Calculated properties

r²SCAN on r²SCAN+rVV10 geometries predicts that a free-standing (111) film of 6 cation layers cut from polar orthorhombic (Pca21) HfO2 (polar axis c, with 1 × (OH⁻ added on the positive face and H⁺ added on the negative face), doped with 2 La for Hf and 1 O vacancy per 45 Å² cell, dopants in the outermost cation layer at the polarization's negative face) (remark: not checked against measurements; includes a lasting rearrangement of the host) has a solution energy (taking up hexagonal La2O3 and giving off monoclinic HfO2) of -0.637 eV per La.

r²SCAN on r²SCAN+rVV10 geometries gives a freestanding (-111)-oriented monoclinic ZrO2 (P21/c) thin film with a thickness of 6 cation layers (p(2×1), clean surfaces, 2 substitutional La at Zr sites with 1 O vacancy per 89 Å² cell, dopants in the middle of the film) (remark: not checked against measurements) a solution energy (taking up hexagonal La2O3 and giving off monoclinic ZrO2) of 1.032 eV per La and a magnitude of the change on doping in the vacuum-level step of 0.33 eV.